DFT results

Task: estimate the DFT-PBEsol result for the Ru-Co-Cu-Al compound RuCoCu2Al6 (P3m1).
Answer: density of states within about 0.2 eV of the Fermi energy 0.345 states/eV per atom, Voigt–Reuss–Hill shear modulus 78.56 GPa, Young's modulus (Voigt–Reuss–Hill average) 197.0 GPa, C11 229.3 GPa, C12 88.39 GPa and C13 70.29 GPa

Task: estimate the HISS result for a (100)-oriented surface of Ni-Cu compound NiCu3 (I4/mmm) (8.9 Å thick).
Answer: density of states within about 0.2 eV of the Fermi energy 0.219 states/eV per atom

Task: estimate the DFT-PBEsol result for a (100) film of Ta3WMo2 (about 9 Å thick (on the ordered crystal's own axes)).
Answer: density of states within about 0.2 eV of the Fermi energy 0.881 states/eV per atom

Task: estimate the BEEF-vdW result for a (100)-oriented surface of Ta-W-Mn compound Ta2WMn (Pmma) (8.9 Å thick).
Answer: density of states within about 0.2 eV of the Fermi energy 0.865 states/eV per atom

Task: estimate the hybrid DFT (HSE06) result for a (100)-oriented surface of uranium copper germanide UCu2Ge2 (I4/mmm) (4.0 Å thick).
Answer: density of states within about 0.2 eV of the Fermi energy 0.340 states/eV per atom, spin polarisation near the Fermi level 9.58 % and max. atomic spin moment m_s 2.637 μ_B

Q: What does hybrid DFT (HSE06) give for a film, in (10-10) orientation, of Sr-Pt-Zn compound SrPtZn (ca. 12 Å thick, in the ordered crystal's own setting, outermost Sr sites occupied by Ba)?
A: The density of states within about 0.2 eV of the Fermi energy is 0.235 states/eV per atom.

Q: What does DFT-PBEsol give for a (11-20)-oriented surface of tungsten molybdenum germanide WMoGe2 (P-6m2) (7.9 Å thick)?
A: The density of states within about 0.2 eV of the Fermi energy is 0.347 states/eV per atom.

Task: estimate the DFT (LDA) result for the (100) surface of ScZr2Zn5 (I4/mmm) (4.4 Å film).
Answer: density of states within about 0.2 eV of the Fermi energy 0.967 states/eV per atom

Q: What does DFT (r2SCAN) give for a (110)-oriented surface of Zr-Pd-In compound ZrPdIn2 (P4/mmm) (9.1 Å thick)?
A: The density of states within about 0.2 eV of the Fermi energy is 0.577 states/eV per atom.

Q: What does OFR2 give for the barium nickel germanide BaNi2Ge (R-3m)?
A: The density of states within about 0.2 eV of the Fermi energy is 0.757 states/eV per atom and the ⟨v_F⟩ is 3.931 10⁵ m/s.

Q: What does DFT (LDA) give for the Zr-Ag-In compound ZrAg2In (Fm-3m)?
A: The density of states within about 0.2 eV of the Fermi energy is 0.383 states/eV per atom and the ⟨v_F⟩ is 6.325 10⁵ m/s.

Task: estimate the DFT (r2SCAN) result for the (001) surface of Ni4Al (I4/m) (5.3 Å film).
Answer: density of states within about 0.2 eV of the Fermi energy 1.495 states/eV per atom

Q: What does vdW-DF2 give for the (100) surface of RhCo2Ni (I4/mmm) (3.6 Å film)?
A: The density of states within about 0.2 eV of the Fermi energy is 1.225 states/eV per atom, the spin polarisation near the Fermi level is -64.20 % and the max. atomic spin moment m_s is 1.898 μ_B.

Q: What does DFT (r2SCAN) give for a (100)-oriented surface of palladium germanide Pd2Ge (I4/mmm) (13.9 Å thick)?
A: The density of states within about 0.2 eV of the Fermi energy is 0.397 states/eV per atom.

Task: estimate the optB88-vdW result for a (100)-oriented surface of Pt-Pd-Al compound Pt8PdAl2 (C2/m) (13.3 Å thick).
Answer: density of states within about 0.2 eV of the Fermi energy 0.749 states/eV per atom

Q: What does HSEsol give for a (10-10)-oriented surface of barium magnesium gold silicide Ba2MgAu6Si (R-3m) (7.8 Å thick)?
A: The density of states within about 0.2 eV of the Fermi energy is 0.294 states/eV per atom.

Task: estimate the DFT (r2SCAN) result for a (101)-oriented surface of Zr-Mo-Rh compound Zr5MoRh4 (P4/mmm) (12.9 Å thick).
Answer: density of states within about 0.2 eV of the Fermi energy 0.870 states/eV per atom

Q: What does hybrid DFT (HSE06) give for a (001)-oriented surface of manganese copper sulfide Mn4CuS8 (F-43m) (4.6 Å thick) (remark: not the ground state)?
A: The density of states within about 0.2 eV of the Fermi energy is 0.276 states/eV per atom, the spin polarisation near the Fermi level is 100 % and the max. atomic spin moment m_s is 3.733 μ_B.

Q: What does hybrid DFT (HSE06) give for the (010) surface of Hf2O (Pnnm) (8.5 Å film)?
A: The density of states within about 0.2 eV of the Fermi energy is 0.675 states/eV per atom.

Q: What does r²SCAN-L give for a (100)-oriented surface of Ru2YGeSi (I4mm) (8.3 Å thick)?
A: The density of states within about 0.2 eV of the Fermi energy is 0.778 states/eV per atom.

Task: estimate the DFT (r2SCAN) result for a (101)-oriented surface of Ca-V-Ga compound CaV2Ga4 (I4/mmm) (12.1 Å thick).
Answer: density of states within about 0.2 eV of the Fermi energy 0.611 states/eV per atom

Q: What does hybrid DFT (HSE06) give for a film, in (0001) orientation, of Fe-Al compound Fe2Al (~10 Å thick ({111} of the parent cubic lattice))?
A: The density of states within about 0.2 eV of the Fermi energy is 0.298 states/eV per atom, the spin polarisation near the Fermi level is -0.80 % and the max. atomic spin moment m_s is 2.938 μ_B.

Task: estimate the MS-B86bl result for the Ir-Pd compound IrPd3 (I4/mmm).
Answer: density of states within about 0.2 eV of the Fermi energy 1.540 states/eV per atom and ⟨v_F⟩ 2.843 10⁵ m/s

Q: What does DFT-PBEsol give for a (101)-oriented surface of Ni-Cu-Al compound NiCu2Al3 (P4/mmm) (11.2 Å thick)?
A: The density of states within about 0.2 eV of the Fermi energy is 0.343 states/eV per atom.

Task: estimate the DFT-PBEsol result for the V-Rh-Pt compound VRh2Pt (Ama2).
Answer: density of states within about 0.2 eV of the Fermi energy 0.736 states/eV per atom, Voigt–Reuss–Hill shear modulus 131.1 GPa, Young's modulus (Voigt–Reuss–Hill average) 341.4 GPa, VRH Poisson's ratio 0.302, speed of sound (longitudinal, polycrystalline) 5.785 km/s and transverse sound velocity v_t of the polycrystalline aggregate 3.082 km/s

Q: What does BEEF-vdW give for a (010)-oriented surface of orthorhombic CoSe2 (11.4 Å thick)?
A: The density of states within about 0.2 eV of the Fermi energy is 0.505 states/eV per atom.

Task: estimate the DFT-PBEsol result for a (101)-oriented surface of manganese boride Mn2B (I4/mcm) (7.9 Å thick) (remark: doubtful).
Answer: density of states within about 0.2 eV of the Fermi energy 0.738 states/eV per atom, spin polarisation near the Fermi level 14.04 % and max. atomic spin moment m_s 2.701 μ_B

Task: estimate the HISS result for the (101) surface of TaNb4Ru5 (P4/m) (11.2 Å film).
Answer: density of states within about 0.2 eV of the Fermi energy 0.422 states/eV per atom

Task: estimate the r²SCAN-L result for CrRh2 (Cmcm).
Answer: density of states within about 0.2 eV of the Fermi energy 0.917 states/eV per atom

Task: estimate the DFT-PBEsol result for a (010)-oriented surface of cobalt nickel silicide CoNiSi2 (Pmc21) (17.3 Å thick).
Answer: density of states within about 0.2 eV of the Fermi energy 0.426 states/eV per atom

Q: What does DFT-PBEsol give for a (100)-oriented surface of Ta-Co-Ni compound TaCoNi2 (I-4m2) (3.6 Å thick)?
A: The density of states within about 0.2 eV of the Fermi energy is 1.365 states/eV per atom.

Q: What does HSE03 give for a (100)-oriented surface of niobium germanide Nb3Ge2 (P4/mbm) (10.2 Å thick)?
A: The density of states within about 0.2 eV of the Fermi energy is 0.485 states/eV per atom.